First-principles data

Formula  Space group  Method  Remark  Result  expt.
Nb4FeRu5  C2/m  r2SCAN  -  formation energy -0.22 eV per atom  -
Rb2ErTmSe4  P2/m  HSE06  4f levels left out  computed E_gap 2.74 eV  -
Sc2TiNi3  Immm  r2SCAN  metallic, and in good metals electrons carry most of the heat  K/μ 2.84; longitudinal elastic wave velocity (vl) 5.63 km/s; speed of sound (transverse waves) 2.75 km/s; Debye velocity 3.09 km/s; Debye temp. 372 K; κph,min 1.0 W/m·K  -
YMgPd2In4  Amm2  r2SCAN  -  average Bader charge of Y 1.67 e; average Bader charge of Mg 1.52 e; average Bader charge of Pd -1.33 e; average Bader charge of In -0.13 e  -
K2CuPt2O6  C2/m  r2SCAN  -  V/N 13.9 A^3/atom  -
NaSrInF6  P-31c  r2SCAN  -  mh* (∥ c) 13 m0  -
YPd4CuSn2  R-3m  r2SCAN  -  electric field gradient Vzz at Y -2.99 ×10²¹ V/m²; electric field gradient asymmetry η at the yttrium nucleus 0.00; electric field gradient Vzz at Cu -0.24 ×10²¹ V/m²; electric field gradient asymmetry η at the copper nucleus 0.00; abs(CQ) for Cu 1.26 MHz; highest Cu NQR frequency 0.629 MHz  -
Na3Ca2TaS6  C2/m  r2SCAN  -  formation energy -1.71 eV per atom  -
wurtzite indium(III) phosphide  P63mc  r2SCAN+rVV10  -  bulk elastic modulus 70 GPa  InP (zincblende, F-43m): bulk modulus 71.1 GPa (300 K, derived from measured elastic constants, ultrasonic wave velocity)
LaRuZnGa2  P4/mmm  r2SCAN  -  plasma frequency ωp 3.37 eV; root-mean-square Fermi velocity 4.10 ×10⁵ m/s; ρ0 × λ 19.5 ×10⁻¹⁶ Ω m²; lowest plasma frequency ωp 3.20 eV; maximum plasma frequency 3.45 eV; product of bulk resistivity and mean free path (ρ0λ) along the optimal axis 18.9 ×10⁻¹⁶ Ω m²  -
Mg4Ag2Au3  C2/m  r2SCAN  -  bare Drude plasma energy 7.57 eV; lowest unscreened intraband plasma energy over electric-field directions 7.28 eV; lowest plasmon energy 7.57 eV; plasmonic figure of merit −ε′/ε″ at 633 nm 1.3; solar absorptance of an opaque sample 18 %; visible transmittance T_vis at a film thickness of 10 nm 29 %  -
Cs5ScO4  Pmmn  r2SCAN+rVV10  -  formation energy -1.90 eV per atom  -
ScHf3N4  Pm-3m  r2SCAN  -  n(Sc 3d) per atom summed over filled states 1.6; DOS-weighted average of E − EF over occupied Sc 3d states -4.32 eV; n(Hf 5d) per atom summed over filled states 2.4; DOS-weighted average of E − EF over occupied Hf 5d states -4.81 eV; n(N 2p) per atom summed over filled states 4.2; DOS-weighted average of E − EF over occupied N 2p states -5.59 eV  -
CsAuSnS3  C2/m  HSE06  -  computed min. direct gap 2.63 eV; computed Eg^SOC 2.46 eV; computed minimum direct band gap with spin-orbit coupling 2.56 eV  -
ScFe5  F-43m  r2SCAN  -  real dielectric function ε1(633 nm) -8.2; optical dielectric constant (imaginary part, 633 nm) 30  -
SrSeS2  C2/c  r2SCAN+rVV10 shifted to the HSE06 gap  -  n(0) 2.36; electronic dielectric constant 5.55; real refractive index (589 nm) 2.69; Δn(λ → ∞) 0.669; 589 nm birefringence 0.923; photon energy hν at the 1 per micron onset of direct absorption 1.78 eV  -
Tl2TaBr4Cl2  C2/m  HSE06  -  computed min. direct gap 1.56 eV  -
Y4SnSb2Se  P2/m  r2SCAN+rVV10  -  average Bader charge of Y 1.72 e; average Bader charge of Sn -1.87 e; average Bader charge of Sb -1.75 e; average Bader charge of Se -1.50 e  -
Sc4Ru3Pt  R-3m  r2SCAN  -  formation energy -0.83 eV per atom  -
Cu3Ag  C2/c  r2SCAN  -  ρλ figure of merit along the worst transport axis 8.93 ×10⁻¹⁶ Ω m²  -
Sr3Mg2Ga9  Immm  r2SCAN  -  imaginary part of the interband dielectric function at 0.5 eV 62; imaginary part of the interband dielectric function at 0.75 eV 35; imaginary part of the interband dielectric function at 1 eV 26; imaginary part of the interband dielectric function at 1.25 eV 24; imaginary part of the interband dielectric function at 1.5 eV 23; imaginary part of the interband dielectric function at 2 eV 31  -
NaAgPuCl6  P-31c  r2SCAN+rVV10  -  basal-plane hole effective mass 7.1 m0; mh* (∥ c) 3.6 m0  -
Mg2Ni2Ga  Immm  r2SCAN  -  average Bader charge of Mg 1.56 e; average Bader charge of Ni -1.36 e; average Bader charge of Ga -0.40 e  -
FeAl2Se3S  P1  r2SCAN  -  average Bader charge of Fe 1.01 e; average Bader charge of Al 2.25 e; average Bader charge of Se -1.35 e; average Bader charge of S -1.46 e  -
RbH2PO4  I-42d  r2SCAN  -  splitting of the top two valence bands 0.00 eV  -
CaAuGa  Imm2  r2SCAN  -  CIE 1976 lightness 81; a* -2; CIE b* 2; C* 2  -
Li2Pb2US6  C2/m  r2SCAN+rVV10  -  electric field gradient Vzz at U 8.23 ×10²¹ V/m²; electric field gradient asymmetry η at the uranium nucleus 0.21  -
Ti4Rh3Zn  P4/mmm  r2SCAN  -  wavelength at the reflectance minimum 470 nm; reflectance at the dip minimum 48 %  -
C11H8Br3HgN3O  C2/m  r2SCAN+rVV10  -  V/N 13.1 A^3/atom  -
Cu2MnSnSeS3  Cm  r2SCAN  -  11 component of the elastic stiffness tensor in Voigt notation 114 GPa; 12 component of the elastic stiffness tensor in Voigt notation 37.3 GPa; 13 component of the elastic stiffness tensor in Voigt notation 57.5 GPa; 22 component of the elastic stiffness tensor in Voigt notation 111 GPa; 23 component of the elastic stiffness tensor in Voigt notation 58.7 GPa; 33 component of the elastic stiffness tensor in Voigt notation 90.3 GPa  -
AuSn3Se2  I4/mmm  r2SCAN+rVV10  -  Fermi-level DOS projected onto Au 5d orbitals (per eV per Au atom) 0.076; Fermi-level DOS projected onto Sn 5s orbitals (per eV per Sn atom) 0.073; Fermi-level DOS projected onto Sn 5p orbitals (per eV per Sn atom) 0.32; Fermi-level DOS projected onto Se 4p orbitals (per eV per Se atom) 0.12  -
Ba2Rh3InSn4  P-4m2  r2SCAN  -  imaginary part of the interband dielectric function at 0.5 eV 68; imaginary part of the interband dielectric function at 0.75 eV 37; imaginary part of the interband dielectric function at 1 eV 30; imaginary part of the interband dielectric function at 1.25 eV 23; imaginary part of the interband dielectric function at 1.5 eV 15; imaginary part of the interband dielectric function at 2 eV 15  -